Computed values

We ran PBE on CoCuSi2 (Pmn21) and found that its density of states within about 0.2 eV of the Fermi level is 0.390 states/eV per atom. We ran LDA on the (010) surface of Ni2GeSi (Pmc21) (11.5 Å film) and found that its density of states within about 0.2 eV of the Fermi level is 0.528 states/eV per atom. We ran LDA on CoNiGeSi(010) surface (No. 26) (5.8 Å thick layer) and found that its density of states within about 0.2 eV of the Fermi level is 0.492 states/eV per atom. When γ′-Cu3Al(100) surface (8.5 Å thick layer) is calculated with PBE, the density of states within about 0.2 eV of the Fermi level is 0.398 states/eV per atom. When the (010) surface of TiNb2CN2 (Imm2) (6.5 Å film) is calculated with PBEsol, the density of states within about 0.2 eV of the Fermi level is 0.387 states/eV per atom. We ran PBEsol on the (001) surface of FeTaO4 (P21/c) (10.2 Å film) (remark: not the ground state) and found that its density of states within about 0.2 eV of the Fermi level is 0.405 states/eV per atom, its spin polarisation near the Fermi level is -56.24 % and its largest spin moment on one atom is 3.932 μB. When the (100) surface of CrCS (Pmn21) (7.2 Å film) is calculated with PBE (remark: doubtful), the density of states within about 0.2 eV of the Fermi level is 0.461 states/eV per atom. When ReFe3(10-10) surface (No. 194) (8.7 Å thick layer) is calculated with LDA (remark: doubtful), the density of states within about 0.2 eV of the Fermi level is 1.452 states/eV per atom. We ran PBEsol on the (100) surface of TiNiGeSi (Pmn21) (5.7 Å film) and found that its density of states within about 0.2 eV of the Fermi level is 0.743 states/eV per atom. When a two-dimensional (2D) nanosheet of zirconium(I) bromide (ZrBr) (No. 166) (1 layer thick) is calculated with rev-vdW-DF2 (remark: doubtful), the density of states within about 0.2 eV of the Fermi level is 0.179 states/eV per atom. We ran LDA on a slab cut parallel to the (100) plane of AgCuAl (t ≈ 8 Å, outermost Ag atoms replaced with Ir) and found that its density of states within about 0.2 eV of the Fermi level is 0.423 states/eV per atom. We ran PBE on fcc copper(001) surface (7.3 Å thick layer) and found that its density of states within about 0.2 eV of the Fermi level is 0.314 states/eV per atom. When TaNbSe8(100) surface (No. 89) (11.8 Å thick layer) is calculated with r2SCAN, the density of states within about 0.2 eV of the Fermi level is 0.373 states/eV per atom. When vanadium oxymonochloride (VOCl) (No. 59) is calculated with rev-vdW-DF2, the density of states within about 0.2 eV of the Fermi level is 0.785 states/eV per atom, the spin polarisation near the Fermi level is 100 % and the largest spin moment on one atom is 1.869 μB. When it is measured, the ordered moment is 1.48 μB (orthorhombic, for V, 4 K). When the (110) surface of AgCuAl2 (Pmmm) (6.1 Å film) is calculated with LDA, the density of states within about 0.2 eV of the Fermi level is 0.348 states/eV per atom. When Ti3CN2(001) surface (No. 139) (6.4 Å thick layer) is calculated with PBEsol, the density of states within about 0.2 eV of the Fermi level is 0.330 states/eV per atom.